Crystal	Symmetry	Method	Remark	Enthalpy of mixing ΔH_mix from the I-4m2 end members SrAgCuSi2 and CaAgCuSi2 [meV atom⁻¹]
ordered Sr0.5Ca0.5AgCuSi2	C222	LDA (VWN)	doubtful: it includes the strain energy of another functional's geometry	4.299